scandium trialuminide (ScAl3) [R-3m]
functional: PET-OMAD-S (machine-learned potential)
K0: 83 GPa
measured: ScAl3 (L1_2, Pm-3m): bulk modulus 99 GPa (298 K)

Ca3MgPNI2 [Pm]
functional: PBEsol
K0: 44 GPa

ZnH2CdO2Cl2 [P3m1]
functional: LDA
K0: 57 GPa

Ge2Sn2S3Se [Cm]
functional: PBEsol
K0: 48 GPa

Rb2AuI [Cmcm]
functional: CAM-B3LYP
K0: 10 GPa

Mo6GaSb [Pm-3]
functional: PET-OMat-S (machine-learned potential)
K0: 223 GPa

Cs2SiH6 [Fm-3m]
functional: LDA
K0: 23 GPa

Ga4AlP5 [Imm2]
functional: PBEsol
K0: 85 GPa

Sn2Pb3Si3 [Amm2]
functional: LDA
K0: 51 GPa

Ti2Rh2Co3Ni [Fmmm]
functional: MACE-MPA-0 (machine-learned potential)
K0: 191 GPa

Rb2CaCl2I2 [I4/mmm]
functional: LDA
K0: 21 GPa

SrNiMn2 [R3m]
functional: PBEsol
remark: not the ground state
K0: 55 GPa

MgLa2InN [P4/mmm]
functional: HSE06
K0: 72 GPa

CsAgMgTe2 [I-4m2]
functional: PBEsol
K0: 23 GPa

Cs2RbIrH6 [Fm-3m]
functional: PBEsol
K0: 24 GPa

MgAuZn2 [P4/mmm]
functional: SevenNet-0 (machine-learned potential)
K0: 72 GPa

MgHgZnTe3 [Cm]
functional: PET-OMAD-S (machine-learned potential)
K0: 40 GPa

RbNa5P2 [P3m1]
functional: PET-OMat-S (machine-learned potential)
K0: 16 GPa

TiTa3Si2 [Fmm2]
functional: HSE06
K0: 214 GPa

NaCaLaBr6 [P3]
functional: HISS
K0: 35 GPa

ZrHf2SSe5 [P3m1]
functional: rVV10
K0: 36 GPa

CsRb3Pt2H4 [Amm2]
functional: PET-MAD-S 1.6 (machine-learned potential)
K0: 18 GPa

ZrPdGeSi [Pmn21]
functional: PBEsol
K0: 131 GPa

Ge3Si2C [P3m1]
functional: LDA
K0: 100 GPa

Ta3Nb4 [I4/mmm]
functional: HSE06
K0: 191 GPa

MnFe2 [Cmcm]
functional: HSE06
K0: 348 GPa

CaLaNi2As2 [P-3m1]
functional: PBEsol
K0: 91 GPa

SrOCl [C2/m]
functional: rVV10
K0: 42 GPa

In4AlP4As [Imm2]
functional: PBEsol
K0: 68 GPa

BaCaMg [Imma]
functional: PET-MAD-S 1.6 (machine-learned potential)
K0: 16 GPa

NbPtGa [F-43m]
functional: PET-OMAD-S (machine-learned potential)
K0: 165 GPa

WInO4 [Cmmm]
functional: PET-MAD-S 1.6 (machine-learned potential)
K0: 230 GPa